6-atom bismuth cluster supported on clean CoSi₂(111) with Si-Co-Si trilayer termination, no reaction with the surface | RPBE (remark: the same calculation in r2SCAN+rVV10 missed its lab check; a larger cell may hold a lower, longer shape) | energy of the heaped or upright form relative to the flat-lying form: 1.58 eV
clean platinum (111) surface, ordered monolayer of the amine C12H27N (R-NH2 → RNH2*, R = dodecyl), areal density 5 nm⁻², 1-molecule supercell | r2SCAN+rVV10 on rev-vdW-DF2 geometries (remark: this kind of calculation missed its lab check; such changes were mostly too negative) | work function difference (coated minus uncoated): -3.74 eV